Simulation summary

- Ba<sub>2</sub>CrO<sub>6</sub>Os (#225), transition: Curie: PBE+U linear response, mean field mean-field Curie temperature from linear-response theory 705 K
- KLaO<sub>6</sub>Ru<sub>2</sub> (#155), transition: Curie: PBE linear response, mean field mean-field Curie temperature from linear-response theory 257 K